Computed values

compound & symmetry & case & method & magnetization M [μ_B/atom] \\
\hline
(11$\bar{2}$0)-oriented CoPtNi surface & P3m1 & 6.6-Å-thick slab & DFT (PBE) & 1.03 \\